Simulation summary

- monoclinic YSc6InN8 (C2/m), +2% isotropic strain within the (001) plane: r²SCAN me* 0.32 m_e
- rhombohedral sodium azide (NaN3) (R-3m): HSE06 me* 1.36 m_e
- alpha-tetrathiafulvalene (C6H4S4), external pressure of 0.5 GPa: r²SCAN+rVV10 (remark: doubtful) me* 1.24 m_e
- monoclinic C4H9PO4S (Pc), ε_[001] = +2%, uniaxial: r²SCAN+D3(BJ) (remark: doubtful) me* 3.52 m_e
- rhombohedral MgCd2Zn4Te7 (R3m), -0.75% isotropic strain within the (0001) plane: GGA-PBEsol me* 0.08 m_e
- sulvanite-type copper tantalum sulfide: revTPSS me* 1.28 m_e
- AlTe (C2/m): r²SCAN me* 0.45 m_e
- C4H12Cl2CoN20 (P4nc): GGA-PBEsol (remark: doubtful) me* 1.54 m_e
- C16H4F6P2O2 (P-1): GGA-PBEsol me* 3.27 m_e
- B8 barium oxide: r²SCAN+D4 me* 0.55 m_e [measured: BaO (phase not stated): electron mass 0.86 m_e (500 to 700 K, polaron, Hall mobility)]
- rhombohedral cadmium sulfide (CdS) (R3m): r²SCAN me* 0.16 m_e [measured: CdS (P63mc): electron mass 0.2 m_e (300 K)]
- trigonal PbZn5S5Se (P3m1), keeping the HgZn5S5Se lattice: GGA-PBEsol me* 0.94 m_e